Simulation summary

RPBE predicts that a Si dangling bond (backed by three Si) near the interface of HfSiO4 on Si(001) (0.6 Å into the Si from interface 1, the upper (001) face of Si against HfSiO4, total charge 0, reaction: Si• + H2S → Si-SH + H) (remark: one path at one site in one model; the released atom ends up bonded, not free; an end point may not be fully relaxed; not checked against measurements) has a ΔEFS vs. DB⁰ + H2S(g) of 1.51 eV.

DFT-r2SCAN gives a Zn atom (bonded to 5 O; to 4 O without the defect; 2.74 Å from the defect) at an O vacancy (charge +2; the missing O was bonded to 4 Zn; nearest metals Zn at 2.3 Å, Zn at 2.5 Å, Zn at 2.7 Å, Zn at 2.7 Å and Ga at 3.3 Å) in Ga-Zn-O in the amorphous phase (Ga:Zn at. ratio 1:1) (remark: such values missed their lab check; a learned potential made the glass) a zinc-67 quadrupolar coupling C_Q of -29.4 MHz and an EFG asymmetry parameter η of 0.46.

PBEsol on HSE06 geometries gives the scandium-hydrogen pair (Sc_Hf–H_i) in monoclinic hafnium oxide (#14) (charge -1, spin 1/2, about C1 symmetry, nucleus: Hf with 7 O at 2.04 to 2.24 Å, 3.38 Å from the atom with the most spin) (remark: this charge is never the stable one) a ∫(ρ↑ − ρ↓) dV over the atom's Voronoi cell of 0.030 electrons.

r2SCAN-D4/SMD//B3LYP-D4 with 12 explicit outer waters gives the aqueous equilibrium [Ge(OH)6]²⁻ + C6H5NO2 ⇌ [Ge(C6H4NO2)(OH)5]²⁻ + H2O (ligand, in any protonation state: picolinate) (remark: not checked against measurements, and ωB97M-V/SMD's mean absolute error on binding constants is 2.5 log units) a logarithm of the equilibrium constant (log_10 K) at 25 °C of -0.6.

RPBE on rescaled r2SCAN geometries gives the Pt-O pair (Pt on Ni's site and O off-centre on a vacant Ni site) in NiSi (Pnma) (MnP type structure, 96-site supercell, 3.40 Å apart, on lattice sites 4.18 Å apart, sharing 1 host neighbour, O beside 3 Si) (remark: not checked against measurements; may include binding to the vacancy beside O; the interaction reaches far, so further shells and periodic images may matter) a pair binding energy (positive when binding is favorable) of 0.099 eV.

DFT-r2SCAN gives an In atom (bonded to 6 O; 2.82 Å from the defect) at interstitial H (charge +1; as a hydroxyl; nearest metals In at 2.5 Å, In at 2.7 Å, In at 2.7 Å, In at 2.8 Å and In at 2.9 Å) in In-Ga-O in the amorphous phase (In:Ga at. ratio 2:1) (remark: not checked against measurements; a learned potential made the glass; without the cell's charged background, about 0.2 eV higher per unit of positive charge; with the core hole its sign may differ) a ΔEB(In 1s, initial state) with respect to the pristine-film In average of 0.36 eV and an In 1s BE shift (initial state only, same atom, defective minus pristine) of 0.29 eV.

DFT-r2SCAN gives the selenium-silicon pair (Se_As–Si_As) in GaAs (gallium arsenide) (charge 0, Cs symmetry, local vibrational mode: the 2nd highest of 3) a harmonic vibrational frequency of 400 cm⁻¹, an ω_harm (64-site cell, 1 k-point) of 404 cm⁻¹ and a harmonic wavenumber for ²⁸Si → ³⁰Si isotopic substitution at the Si atom of the defect of 389 cm⁻¹.

PBEsol ΔSCF on r2SCAN+rVV10 geometries predicts that a C atom (in C4H12O4Ti; bonded to 3 H and O; C-O 1.40 Å; one of 3 alike) of reacted Ti(OMe)4 (turned into C4H13O5Ti (with OH from the slab, on Si)) on Si(100)-(2×1) with every dimer capped by one OH and one H, the OH groups aligned on one side of the row (coverage 0.85 per nm²) (remark: not checked against measurements; the surface is metastable, as it has a lower form; other products may be lower) has a core-level C 1s binding-energy shift (relative to C bonded to 3 H and O in gaseous Ti(OMe)4) of -0.62 eV.

DFT-r2SCAN predicts that Bi on C's site in NbC (Fm-3m) (remark: not checked against measurements) has a solution energy of Bi relative to bulk Bi and diamond of 9.01 eV.

DD-r2SCAN predicts that the oxygen-scandium pair (O_C–Sc_Si) in 4H-silicon carbide (#186) (in its lowest form at each charge) (remark: not checked against measurements) has a relaxation volume for q = +1, EF at the VBM of 6.1 Å3, a relaxation volume in charge state +1 with the Fermi level at the conduction band minimum of 6.6 Å3, a change in formation energy per unit tensile biaxial strain in the (001) plane for charge state +1 with the Fermi level at the valence band maximum of -265 meV/%, a lowest slope of formation energy vs. tensile strain among defect orientations, uniaxial stress along [100], charge +1, Fermi level at the valence band maximum of -125 meV/% and an upper limit over orientations of the formation energy vs. tensile strain slope, uniaxial stress along [100], charge +1, Fermi energy at the valence band edge of -67 meV/%.

DFT-r2SCAN predicts that heavily doped GaP (F-43m) with 3.12% substitution of P by Te ([Te] = 7.7×10²⁰ cm⁻³) (periodic array of neutral dopants, at the undoped r2SCAN lattice) (remark: the same calculation in HSE06 missed its lab check) has a [m_opt(SOC) − m_opt(no SOC)]/m_opt(no SOC) for the rigid-band pristine host with the same number of electrons of 0.0 %.

binary-encounter-Bethe (BEB) theory on Hartree-Fock orbitals with an ωB97M-V threshold gives gaseous Hf(OMe)3(OSiMe3) (name: trimethoxo(trimethylsiloxo)hafnium) (remark: not checked against measurements) an ionization rate constant Kiz for Maxwellian electrons at Te = 2 eV of 4.9e-16 m³/s, an ionization rate constant Kiz for Maxwellian electrons at Te = 3 eV of 4.4e-15 m³/s, an ionization rate constant Kiz for Maxwellian electrons at Te = 5 eV of 3.2e-14 m³/s and an ionization rate constant Kiz for Maxwellian electrons at Te = 10 eV of 1.8e-13 m³/s.

HSE06 on r2SCAN geometries gives an O atom (bonded to 1 In and 3 Ga; to 1 In and 2 Ga without the defect; 2.96 Å from the defect) at interstitial H (charge -1; as H on metal; nearest metals In at 1.8 Å, In at 2.1 Å, Ga at 2.7 Å, In at 3.2 Å and Ga at 3.4 Å) in In-Ga-O in the amorphous phase (In:Ga at. ratio 1:1) (remark: such values missed their lab check; a learned potential made the glass; usually not the lowest form at this charge; includes a lasting rearrangement of the glass) a ¹⁷O NMR quadrupolar coupling parameter C_Q of 1.52 MHz.

RPBE//rev-vdW-DF2 predicts that Al(CH3)3 adsorbed on Al-terminated RuAl(100) precovered with 1.9 dmbd per nm² (1.61 nm² cell, dmbd: 2,3-dimethylbutadiene) (remark: the same calculation in rev-vdW-DF2 missed its lab check on clean surfaces; the clean surface's cell may differ in width) has a change in E_ads with respect to the pristine surface (positive = less strongly bound) of 0.59 eV.

r2SCAN+rVV10 gives V single atom on a free-standing 1H-MoSe2 monolayer with a single O-for-Se substitution in the top Se layer (where it lands from above) (remark: this method missed its lab check) an out-of-plane position relative to the sheet centre plane of 2.70 Å.

r2SCAN+rVV10 predicts that a freestanding ZrO2 membrane with (101) faces and 6 cation layers, derived from the tetragonal P42/nmc polymorph (indexed on a 3.6 × 3.6 × 5.2 Å cell, bare, doped with 2 Ga for Zr and 1 O vacancy per 45 Å² cell, dopants in the second cation layer) (remark: not checked against measurements) has a Ga solution energy with β-Ga2O3 as the Ga source and monoclinic ZrO2 as the sink of 0.616 eV per Ga and a change in vacuum-level offset upon doping (face nearer the dopants minus far face) of -0.20 eV.

ωB97M-V/C-PCM//B3LYP-D4 predicts that aqueous-phase rupture of the Si–O linkage by H2O, facilitated by H3PO4, in hafnium silicate modeled as the cluster Si(OH)3-OHf(OH)3 (3 further explicit waters, etchant at 1 mol/L, associative path) (remark: this method missed its lab check; includes the metal's uptake of water; the metal may hold too few waters; forms with a further bridge, which can be much lower, were left out) has a relative Gibbs energy of the intermediate adduct (25 °C, separated reactants taken as zero) of -4.5 kJ mol⁻¹ and a G(product complex) − G(separated reactants) at 25 °C of -109.8 kJ mol⁻¹.

RPBE//rev-vdW-DF2 predicts that the reaction 1/2 [Cu(Me-amd)]2(g) + 7/6 [AlI3]2(g) + 7/2 H2(g) → CuAl2(s) + 1/3 AlH2(Me-amd)(g) + 2/3 CH3CHNCH3(g) + 2/3 HCN(g) + 7 HI(g) (Me-amd: N,N'-dimethylacetamidinate) (remark: this method missed its lab check, putting depositions too far uphill) has an E_elec(products) − E_elec(reactants) of 6.84 eV, a free energy of reaction, ΔGr, at 200 °C and a partial pressure of 1 bar for each gas of 3.74 eV, a free energy of reaction, ΔGr, at 300 °C and a partial pressure of 1 bar for each gas of 3.18 eV and a free energy of reaction, ΔGr, at 400 °C and a partial pressure of 1 bar for each gas of 2.63 eV.

r2SCAN ΔSCF on r2SCAN+rVV10 geometries gives an F atom (bonded to 2 Zn of the surface) of reacted XeF2 (split into FXe (on O) and F (on Zn)) on fluorinated wurtzite ZnO(10-10), with 11.9 F per nm² (coverage 0.75 per nm²) (remark: its lab check passed, but had no case like this; the surface is metastable, as it has a lower form; other products may be lower) a F 1s BE (vs. E_vac of the adsorbate-free surface, one-point calibration to experiment) of 690.76 eV.

HISS gives a regular C-C bond plus S near the SiO2-on-4H-SiC interface, polar faces, model 4 (1.1 Å into the 4H-SiC from interface 1, the Si face, (0001), of 4H-SiC against SiO2) (remark: one site in one model; a metastable level in HSE06; the defect moves or rebonds away from this site; the same calculation in HSE06 missed its lab check) a +2/+1 trap level above the valence band edge of 4H-SiC of 0.41 eV and a +1/0 trap level above the valence band edge of 4H-SiC of 0.43 eV.

binary-encounter-Bethe (BEB) theory on Hartree-Fock orbitals with an ωB97M-V threshold predicts that gaseous Ti(CF3)4 (name: tetrakis(trifluoromethyl)titanium) (remark: not checked against measurements; its ionization threshold is unsure) has a σ_ion (total, electron impact, 100 eV) of 18.3 Å², a σ_ion (total, electron impact, 200 eV) of 17.5 Å², a σ_ion (total, electron impact, 500 eV) of 11.9 Å² and a σ_ion (total, electron impact, 1000 eV) of 7.71 Å².

RPBE on r2SCAN geometries predicts that one impact of a neutral 25 eV Xe atom on clean W(110) (incident along the normal, aimed at a point 0.1 Å from the highest W atom, on a line that passes 0.10 Å from W at the top and 1.48 Å from W 2.1 Å below the top, slab at 0 K, at the moment of the greatest force on the projectile) (remark: not checked against measurements; one trajectory, not a mean) has a potential energy U, with U = 0 for the slab at rest and the projectile infinitely far away of 16.80 eV.

ωB97M-V/SMD//B3LYP-D4 predicts that the wet-etch step in which HF in water breaks the Ga-N bond of the GaN cluster model Ga(OH)F(H2O)-NHGa(OH)2(H2O) (3 further explicit waters, etchant at 1 mol/L, a path on which the metal first binds the new group) (remark: this method missed its lab check; the metal has fewer neighbors than in many solids, so may react far more easily than its film; the metal may hold too few waters; ωB97M-V's barriers on metals are below measured ones; forms with a further bridge, which can be much lower, were left out) has a largest free energy barrier at 25 °C measured from the reactants or any preceding minimum of 62.7 kJ mol⁻¹ and a log10 of the pseudo-first-order Eyring rate constant per bond in s⁻¹ at 25 °C and 1 mol/L etchant of 1.8.

ωB97M-V/SMD//B3LYP-D4 predicts that the second transition state (TS2) for breaking the Si-N bond of the Si3N4 model cluster Si(NH2)2(OH)-NHSiH3 with HF2⁻(aq) (2 further explicit waters, etchant at 1 mol/L, associative path; at this point: Si-F forms) has a Wiberg bond index (WBI) for the Si-N bond to the departing group of 0.67, a net atomic charge of the silicon centre from intrinsic atomic orbitals of 1.79 e, a partial charge on the leaving nitrogen from intrinsic atomic orbital analysis of -1.20 e and a Wiberg index of the developing Si···F bond of 0.18.

ωB97M-V//ωB97X-D3(BJ) gives Cu(iPr-amd) + Cl → Cu(CH3CH(CH3)NC(CH2)NCH(CH3)CH3) + HCl (gas-phase abstraction) (iPr-amd: N,N'-diisopropylacetamidinate) (remark: this method missed its lab check on activation energies; a lower saddle may exist) a Δ‡H at 298 K (doublet PES, referenced to separated reactants) of -13.6 kJ mol⁻¹.

DD-r2SCAN predicts that the phosphorus-hydrogen pair (P_N–H_i) in GaN (gallium nitride) (net spin 1 μB at charge 0 and 0 μB at charge -1, in a metastable form at charge 0) (remark: one charge is never the lowest (negative U); other motions may carry the capture; the carrier moves to other atoms on the way, and a lower barrier may exist; such barriers missed their lab check, and real ones can be far lower) has a Marcus barrier for valence-band hole capture by the -1 charge state of 0.38 eV.

DFT-r2SCAN predicts that heavily doped AlSb (F-43m) with 3.12% substitution of Sb by Si ([Si] = 5.4×10²⁰ cm⁻³) (periodic array of neutral dopants, at the undoped r2SCAN+rVV10 lattice, no spin-orbit coupling) (remark: not checked against measurements) has a Fermi level position below the valence band maximum of the undoped host at the same hole concentration with a jellium background of 0.174 eV.

r2SCAN on r2SCAN+rVV10 geometries predicts that an F atom (in F3S; bonded to S; F-S 1.75 Å; one of 2 alike) of reacted SF6 (split into F3S (on Ge), F (on Ge) and 2 × F (on Si)) on clean Si0.5Ge0.5(100)-p(2×2) with buckled dimers (coverage 0.82 per nm²) (remark: one random arrangement of the alloy; other products may be lower) has an atoms-in-molecules (AIM) charge on F in the ground state of -0.67 e, a q_Bader(F) with the core hole (hole charge included) of 0.01 e, a ΔN_Bader of the adsorbate (core-hole state minus ground state, overestimates charge transfer) of 0.27 and an initial-state F 1s CLS range over like atoms (max − min) of 0.14 eV.

r2SCAN+rVV10 predicts that the band of the antisymmetric W-F stretch of F bonded to Ru and W (the lower in wavenumber of 2 such; one mode per cell) at the reacting site after the step WF6 → WF5* + F* on clean Ru(0001) (1.0 nm² cell) (remark: the product may have lower forms) has a mean bond distance of the stretching bonds of 2.016 Å and a longitudinal Cartesian force constant between the bonded atoms of 8.3 eV/Å².

RPBE//rev-vdW-DF2 predicts that the ligand-loss step Al(dmap)I2* → AlI2* + dmap* on the Al-terminated (10-11) facet of Ni2Al3 (dmap: 1-dimethylamino-2-propoxide) (remark: the barrier may be far too high, as the path may not begin at the reactant's lowest pose; DFT didn't follow the whole path; further bonds break past the saddle) has an Ea from the adsorbed reactant of 0.48 eV and a transition-state energy referenced to the vapor-phase reactant of 0.02 eV.

DFT-r2SCAN predicts that vacancy-assisted magnesium migration in hexagonal MoP (molybdenum phosphide) (#187) (on Mo's site, paired with a vacancy of Mo) (remark: not checked against measurements; a structure wasn't relaxed in its final electronic state; a saddle isn't fully relaxed; activation energies built on it missed their lab check) has an Em in the (001) plane of 3.92 eV, an upper bound on the barrier to 3D long-range migration, Em of 5.45 eV and an energy of the highest solute–vacancy exchange transition state above the lowest-energy solute–vacancy pair of 0.98 eV.

DFT-r2SCAN gives a Ga atom (bonded to 4 O at 1.81 to 1.93 Å) in amorphous InGaZnO4 quenched at 3 K/ps (defect-free, quenched sample 6) (remark: such values missed their lab check; a learned potential made the glass) a ⁷¹Ga quadrupole coupling C_Q (eQV_zz/h) of -22.6 MHz and an EFG asymmetry parameter η of 0.76.